First-principles data

hafnium tin platinum selenide HfSnPtSe₆ in Cm, #8, 2D sheet, 1 monolayer by r2SCAN+D3(BJ)-ATM => calculated band gap 1.08 eV
LaZrNi2Ge2 in P-3m1, (11-20) surface, 4.2 Å film by HSE06 => calculated band gap 0.00 eV
Sr-Cu-Al compound Sr₃Cu₄Al₂ in C2/m, #12, (110) slab, thickness t = 16.0 Å by HISS => calculated band gap 0.00 eV
Ga₃Al₂P₃Sb₂(100) surface in Imm2, #44, thickness t = 8.1 Å by HSE06 => calculated band gap 1.63 eV
calcium platinum germanide Ca₂Pt₂Ge in Fdd2, #43, (100) slab, thickness t = 9.7 Å by HSE12s => calculated band gap 0.00 eV
CaPtAl in Pbcm, (010) surface, 7.5 Å film by HSE06 => calculated band gap 0.00 eV
V8W in I4/mmm, (101) surface, 11.3 Å film by HSEsol => calculated band gap 0.00 eV
Mg-Y-Pd-Au compound Mg₃Y₃Pd₂Au in P6̄2m, #189, (101̄0) slab, thickness t = 12.9 Å by HSE06 => calculated band gap 0.00 eV